At the r2SCAN level, Ag6AsPS6 (No. 146) (under uniaxial strain of -1.2% in the [0001] direction) shows an a of 10.64 Å, a c-axis lattice parameter of 9.137 Å, a crystal density of 5.254 g/cm^3, an avg. NN distance r_NN of 2.308 Å, a distance from arsenic to the closest atom in its first coordination shell of 2.284 Å and a distance from arsenic to the furthest atom in its first coordination sphere of 2.284 Å. In experiments on SiC (P3m1), a = 3.08, c = 25.18 Å (10H). In experiments on SiC (alpha, wurtzite, P63mc), the density is 3.21 g/cm³ (300 K). At the LDA level, 10H-carborundum (No. 156) shows an a of 3.059 Å, a c-axis lattice parameter of 25.02 Å, a crystal density of 3.284 g/cm^3 and an avg. NN distance r_NN of 1.873 Å.